DFT (r2SCAN) predicts that a neutral vacant oxygen site in cesium bismuth oxide (CsBiO2) in C2/c, #15 (32-atom cell) has a calculated widest DOS gap near the Fermi level E_F of 1.340 eV and a calculated gap between the highest occupied and lowest unoccupied levels of 1.340 eV.

rSCAN gives Bi substituting for Se in β-GaSe in P63/mmc (1 in 16) (remark: doubtful) a calculated widest DOS gap near the Fermi level E_F of 0.909 eV. In the lab, undoped GaSe (hexagonal, P63/mmc) shows a band gap of 2.09 eV.

hybrid DFT (HSE06) predicts that neutral fluorine in an interstitial position in rubidium sodium rhodium bromide (Rb2NaRhBr6) in P-3m1, #164 (30-atom cell) has a calculated widest DOS gap near the Fermi level E_F of 1.571 eV, a calculated gap between the highest occupied and lowest unoccupied levels of 0.418 eV, a net magnetic moment of the simulation cell (spin only) of 1 Bohr magnetons and a largest local spin magnetic moment μ_spin of 0.702 Bohr magnetons.

hybrid DFT (HSE06) gives a phosphorus dopant on an arsenic site (site 3 of 4) in In2GaAs2Sb in Pmm2, #25 (1 in 8) a calculated widest DOS gap near the Fermi level E_F of 0.278 eV and a calculated gap between the highest occupied and lowest unoccupied levels of 0.278 eV.